VGe<sub>2</sub>Sb(11-20) (R3m, #160), d<sub>slab</sub> = 5.4 Å
functional: GGA-PBE
density of electronic states g(E) within roughly 0.2 eV on either side of the Fermi level: 0.496 states/eV per atom

AlCo<sub>4</sub>SiO<sub>8</sub> (F-43m, #216)
functional: r2SCAN meta-GGA
remark: doubtful: it includes the strain energy of another functional's geometry
ΔH<sub>f</sub>: -1.94 eV per atom

rutile VO2 (P42/mnm)
functional: GGA-PBE
density of electronic states g(E) within roughly 0.2 eV on either side of the Fermi level: 0.511 states/eV per atom
degree of spin polarisation around E<sub>F</sub>: 96.65 %
maximum site-projected spin moment: 1.051 μB

gold (Au) (Im-3m, #229), (110) surface plane, d<sub>slab</sub> = 4.6 Å
functional: WC
remark: doubtful: it includes the strain energy of another functional's geometry
γ<sub>surf</sub>: 1.03 J/m²
lab value: Au (fcc, Fm-3m): mean surface energy 1.4 J/m²

ordered Sn<sub>0.5</sub>Ge<sub>0.5</sub> (P3m1, #156)
functional: GGA-PBEsol
V/N: 28.8 Å³ per atom

YLu3O3S3 (Pm)
functional: GGA-PBEsol
excess enthalpy over a mechanical mixture of Pm Y<sub>4</sub>O<sub>3</sub>S<sub>3</sub> and Pm Lu<sub>4</sub>O<sub>3</sub>S<sub>3</sub>: 0.299 meV per atom

TiGe3O8 (Cmmm), N substituting for O (site 2 of 3), 1 in 16
functional: GGA-PBE
remark: doubtful
M<sub>tot</sub> per cell: 1 μB
maximum site-projected spin moment: 0.579 μB

InMo<sub>3</sub>Te<sub>3</sub>(0001) (P6<sub>3</sub>/m, #176), d<sub>slab</sub> = 9.1 Å
functional: GGA-PBEsol
remark: doubtful: the gap is so narrow that the bands may be crossed or inverted
theoretical band gap: 0.11 eV
lab value: bulk InMo3Te3 (P63/m): band gap 0 eV (a metal, no gap)

NiPtSi<sub>2</sub> (Pmn2<sub>1</sub>, #31)
functional: GGA-PBEsol
remark: doubtful: it includes the strain energy of another functional's geometry
ΔH<sub>f</sub>: -0.61 eV per atom

B1 zirconium nitride, neutral native N interstitial, supercell of 32 atoms
functional: rSCAN
density of electronic states g(E) within roughly 0.4 eV on either side of the Fermi level: 0.317 states/eV per atom

TlAgTiMg(110) (F-43m, #216), d<sub>slab</sub> = 9.6 Å
functional: PET-OMat-S (machine-learned potential)
γ<sub>surf</sub>: 0.74 J/m²

CaF2-type cobalt disilicide, Ag atom occupying a Co lattice site, on 1 of 8 sublattice sites
functional: rev-vdW-DF2
density of electronic states g(E) within roughly 0.4 eV on either side of the Fermi level: 0.280 states/eV per atom

MoWS<sub>2</sub>Se<sub>2</sub> (Cm, #8)
functional: PBE+D3(BJ)
lattice parameter a: 25.50 Å
unit cell dimension b: 3.215 Å
lattice constant c: 5.564 Å

ThCr2Si2-type KNi2Se2 (I4/mmm)
functional: GGA-PBE
density of electronic states g(E) within roughly 0.4 eV on either side of the Fermi level: 1.127 states/eV per atom

beta-Si3N4 (P63/m)
functional: WC
theoretical largest energy gap near the Fermi level: 3.990 eV
theoretical energy gap between occupied and unoccupied states: 3.990 eV
lab value: Si3N4 (amorphous): band gap 5.0 eV (stoichiometric)

BiSbTe<sub>2</sub> (P3m1, #156), neutral Sb vacancy (site 3 of 3), 36-site supercell, all Δμ = 0 relative to the elemental phases
functional: SevenNet-l3i5+D3(BJ) (machine-learned potential)
formation energy: 1.32 eV

copper indium telluride (CuInTe<sub>2</sub>) (I-42d, #122), (110) surface plane, d<sub>slab</sub> = 4.5 Å
functional: r2SCAN meta-GGA
remark: doubtful: it includes the strain energy of another functional's geometry
γ<sub>surf</sub>: 0.31 J/m²

TiCo (Pm-3m)
functional: r2SCAN meta-GGA
remark: not the ground state
density of electronic states g(E) within roughly 0.4 eV on either side of the Fermi level: 0.628 states/eV per atom
degree of spin polarisation around E<sub>F</sub>: 64.55 %
maximum site-projected spin moment: 1.275 μB

GaAl5P2As4 (Cm), (010) surface, 18.0 Å film
functional: PBEsol+D3(BJ)
conduction band minimum below the vacuum level: 4.40 eV

B<sub>6</sub>PN<sub>5</sub>, 2D slab
functional: MACE-MPA-0+D3(BJ) (machine-learned potential)
in-plane ⟨Y<sub>2D</sub>⟩: 120.9 N/m

Si<sub>2</sub>GeC (P-4m2, #115)
functional: revPBE
bulk elastic modulus: 107 GPa

ordered AlSb<sub>0.25</sub>As<sub>0.75</sub> (P-43m, #215)
functional: HSE06@PBE
theoretical band gap: 1.34 eV

ordered Si<sub>0.5</sub>Ge<sub>0.25</sub>Sn<sub>0.25</sub> (P3m1, #156), Pb atom occupying a Sn lattice site, on 1 of 9 sublattice sites
functional: rSCAN
remark: doubtful: it includes the strain energy of another functional's geometry
substitutional energy: 0.74 eV

Sn<sub>2</sub>GeSiO<sub>8</sub> (Cmm2, #35), Sb atom occupying a Sn lattice site (site 2 of 2), on 1 of 4 sublattice sites
functional: PBE+D3(BJ)
theoretical largest energy gap near the Fermi level: 0.493 eV
theoretical energy gap between occupied and unoccupied states: 0.000 eV